{"compound": "CdI2", "space_group": "P42/nmc", "system": "(001) surface plane", "method": "r2SCAN+rVV10", "surface energy per unit area [J m⁻²]": 0.1}
{"compound": "Be2AlCN", "space_group": "P63/mmc", "method": "DFT-r2SCAN", "formation enthalpy [eV atom⁻¹]": -0.7}
{"compound": "In2TeO6", "space_group": "P321", "method": "a learned potential, on slabs that it relaxed and DFT didn't", "weighted surface energy ⟨γ⟩ from the Wulff construction (slabs optimised with an ML potential, not with DFT) [J m⁻²]": 1.54, "area fraction of the dominant facet family in the Wulff shape (MLIP-relaxed slabs, no DFT relaxation) [%]": 37, "flatness of the Wulff construction from slabs optimized with a machine-learned interatomic potential and not with DFT": 1.05, "equilibrium crystal shape (ECS) elongation from MLFF-relaxed slabs without DFT relaxation": 1, "ECS sphericity from MLFF-relaxed slabs without DFT relaxation": 0.95}
{"compound": "TaNbC2", "space_group": "P4/mmm", "method": "DFT-r2SCAN", "density ρ [g/cm3]": 11.06, "ΔE vs. competing phases [meV/atom]": 23, "E_coh [eV atom⁻¹]": 8.07, "total DOS at the Fermi energy [per eV per atom]": 0.33}